With HSE12+SOC, we obtain for the (110) surface of Fr5HF4 (I4/m) (13.7 Å film) an ionization potential (IP) of 3.87 eV.